{"compound": "In2AgLiSe4", "space_group": "I-4", "method": "r²SCAN+rVV10", "stiffness coefficient c16 [GPa]": 0.6}
{"compound": "Cd2YbSb2", "space_group": "P-3m1", "method": "r²SCAN+rVV10", "bulk modulus K [GPa]": 49}